[DFT (r2SCAN)] VAl3 [I4/mmm, tetragonal], D022 structure, [001] tensile loading, all other stress components relaxed to zero (remark: run without spin, though a magnetic state lies lower at the highest stress): energy relative to the unstrained structure at 1% tensile strain = 1.2 meV per atom, energy relative to the unstrained structure at 2.5% tensile strain = 7.3 meV per atom, energy relative to the unstrained structure at 5% tensile strain = 28.3 meV per atom, energy relative to the unstrained structure at 7.5% tensile strain = 61.2 meV per atom, energy relative to the unstrained structure at 10% tensile strain = 104.3 meV per atom, energy relative to the unstrained structure at 12.5% tensile strain = 155.9 meV per atom
[RPBE//rev-vdW-DF2] reaction Al(EtCp)(CH3)* → Al(CH3)* + (EtCp)* on Al/Ru-terminated RuAl(110) (remark: an adsorbate's ring lies on the surface, and has nearly left its metal): energy barrier for the surface reaction from the adsorbed initial state = 0.06 eV
[PBEsol on rescaled r²SCAN geometries] HfSi2 [Cmcm, orthorhombic], substrate-free layer, 1.09 nm thick, parallel to the (001) plane, conduction along [100] at 300 K, 6 atomic planes thick (remark: not checked against measurements): ballistic conductance per unit width = 5.05 G₀/nm, ballistic conductance per unit cross-sectional area = 0.361 ×10¹⁵ S/m², ratio of ballistic conductance per cross-sectional area to that of the bulk = 0.963, conductivity relative to bulk at the same constant relaxation time = 0.835
[HSE06//r²SCAN+rVV10] TiO2-terminated tetragonal SrTiO3(001), initially bare, with 2.5 O per nm² each replaced by 2 Cl, A = 1.21 nm² per surface cell: E_VBM − E_vac for the upper half of the slab = -8.59 eV, lowest empty level of the top half of the slab, measured from vacuum = -5.20 eV
[r²SCAN+rVV10] α-cristobalite SiO2(101) with 2.4 OSiMe3 and 2.4 OH per nm², O atom (in a molecule with no bond to the surface; bonded to 2 H; accepting an H bond from O, donating 2 H bonds to O) of intact adsorbed H2O, coverage 0.61 per nm² (remark: one of several forms of this termination): d_O-H = 0.97 Å, hydrogen-bond distance to the H of the donor O–H group = 1.66 Å, shortest H···O distance as hydrogen-bond donor = 1.87 Å, height above the topmost non-hydrogen atom of the adsorbate-free surface = -2.0 Å
[DFT-PBEsol] rock salt ZnO with Ga on 12.5% of the cation sites and compensating vacancies on 6.25% of the cation sites, stress-free, one quasi-random Zn39Ga6O48 cell (remark: the same calculation in r2SCAN+rVV10 missed its lab check): energy difference from the wurtzite phase, E − E_wurtzite = 131.1 meV per formula unit
[optB86b-vdW] a bilayer of WSSe (Se-W-S from the bottom) on WSSe (S-W-Se from the bottom) sliding from AbA BcB to AbA CaC stacking, under a vertical pressure of 2 GPa, sites lettered from the bottom, anions in capitals (remark: not checked against measurements; sensitive to the choice of valence shells): energy barrier to lateral sliding of the layers = 25.73 meV per unit cell, area-normalised energy barrier to interlayer sliding = 2.845 meV/Å^2, peak interlayer shear stress τ_max = 768 MPa
[r²SCAN+rVV10 with HSE06 band edges + a hydrogenic model with r²SCAN's band mass] BiSbTe3 [P2/m], Ru on Bi's site, an ordered alloy (remark: an unsure finite-size correction; spin-orbit coupling matters here, and is left out; less sure for a partly filled d or f shell; this method missed its lab check): acceptor level (-1/0) above Ev = 0.00 eV, acceptor level (-1/0) below Ec = 0.60 eV
[DD-RSH-CAM] BN [F-43m, cubic], rhenium on the boron site (remark: this charge state isn't settled): nearest-neighbour distance dNN of Re (neighbour: N), charge -1 = 1.83 Å, displacement of Re from the lattice site in charge state -1 = 0.18 Å
[DD-PBE0 on HSE06 geometries] Si, zinc–sodium defect pair (Zn(Si)–Na(i)), charge 0, spin 1/2, about Cs symmetry, nucleus: Si with 4 Si at 2.33 to 2.35 Å, 3.86 Å from the atom with the most spin (remark: probably depends on the cell's size): integrated spin magnetization in the atom's Voronoi volume = 0.025 electrons
[HSE06 on r²SCAN geometries] amorphous ternary oxide containing indium and gallium in a mole ratio of 1 to 1, In atom (bonded to 6 O at 2.03 to 2.29 Å), melt-quench model no. 8, without defects (remark: such values missed their lab check, which had only other elements; a learned potential made the glass): QCC C_Q for In-115 = -239 MHz
[harmonic transition-state theory on optB88-vdW//rev-vdW-DF2] the reaction CH3NC(CH2)NCH2* → CH3NC(CH2)N* + CH2* on Al/Cu-terminated θ-CuAl2(101) (remark: the same calculation in rev-vdW-DF2 missed its lab check on barriers): log10(kf/s⁻¹) at 200 °C = 0.9, log10(kf/s⁻¹) at 300 °C = 3.2, log10(kf/s⁻¹) at 400 °C = 4.7